In3La3Rh2 [#157], neutral native indium interstitial, 24-atom simulation cell, with respect to the elemental phases by PET-OMAD-S (machine-learned potential) -> defect formation enthalpy ΔHf -0.2 eV
Au5SbSi [#123], neutral native silicon interstitial, 28-atom simulation cell, with respect to the elemental phases by DFT (PBEsol) (remark: doubtful) -> defect formation enthalpy ΔHf 1.6 eV
Au2Pd3Pt [#123], neutral antisite platinum on the gold sublattice, 24-atom simulation cell, with respect to the elemental phases by hybrid DFT (HSE06) (remark: doubtful: it includes the strain energy of another functional's geometry) -> defect formation enthalpy ΔHf 0.3 eV
Ag2Al2Cu3 [#160], neutral vacancy on the copper sublattice (next to 3 Al and 9 Cu), 28-atom simulation cell, with respect to the elemental phases by MACE-MPA-0 (machine-learned potential) -> defect formation enthalpy ΔHf 1.0 eV
BaNi3Zn2 [#191], neutral vacancy on the barium sublattice, 36-atom simulation cell, with respect to the elemental phases by DFT (PBEsol) -> defect formation enthalpy ΔHf 1.6 eV
B2Ba2O6Sr [#12], neutral antisite strontium on the barium sublattice, 33-atom simulation cell, with respect to the elemental phases by DFT (PBEsol) -> defect formation enthalpy ΔHf 0.1 eV
Cu2GeS3TeZn [#8], neutral vacancy on the zinc sublattice, 32-atom simulation cell, with respect to the elemental phases by hybrid DFT (HSE06) (remark: doubtful: it includes the strain energy of another functional's geometry) -> defect formation enthalpy ΔHf 2.7 eV
Cu6MgO8 [#225], neutral vacancy on the oxygen sublattice, 30-atom simulation cell, with respect to the elemental phases by r2SCAN+D3(BJ) -> defect formation enthalpy ΔHf 2.2 eV
Au10BaCa [#47], neutral vacancy on the gold sublattice (site 1 of 5), 24-atom simulation cell, with respect to the elemental phases by DFT-LDA (remark: doubtful: it includes the strain energy of another functional's geometry) -> defect formation enthalpy ΔHf 1.1 eV
Mg3N8Si3Y2 [#6], neutral vacancy on the nitrogen sublattice (site 4 of 6), 32-atom simulation cell, with respect to the elemental phases by SevenNet-l3i5+D3(BJ) (machine-learned potential) -> defect formation enthalpy ΔHf 3.7 eV
Au2GaSr5 [#69], neutral vacancy on the strontium sublattice (9-fold site), 32-atom simulation cell, with respect to the elemental phases by DFT (PBEsol) (remark: doubtful: it relaxed to a cell whose proportions differ from the given one's by over 8%) -> defect formation enthalpy ΔHf 1.5 eV
MnRh6Ti5 [#10], neutral vacancy on the rhodium sublattice (12-fold site), 24-atom simulation cell, with respect to the elemental phases by DFT (r2SCAN) -> defect formation enthalpy ΔHf 2.3 eV
Cu3Pt [#12], neutral vacancy on the copper sublattice (site 3 of 3), supercell size: 32 atoms, chemical potential limit: Cu-rich by SOGGA (remark: doubtful: it includes the strain energy of another functional's geometry) -> defect formation enthalpy ΔHf 1.7 eV
B6N5P [#25], neutral vacancy on the phosphorus sublattice, 48-atom simulation cell, with respect to the elemental phases by DFT (r2SCAN) -> defect formation enthalpy ΔHf 0.7 eV
S6Sc5Y [#12], neutral antisite yttrium on the scandium sublattice (site 2 of 3), 36-atom simulation cell, with respect to the elemental phases by PET-OMAD-S (machine-learned potential) -> defect formation enthalpy ΔHf -0.1 eV
CaCu6Si2 [#123], neutral antisite silicon on the copper sublattice (6-fold site), 36-atom simulation cell, with respect to the elemental phases by DFT-LDA (remark: doubtful: it includes the strain energy of another functional's geometry) -> defect formation enthalpy ΔHf 0.0 eV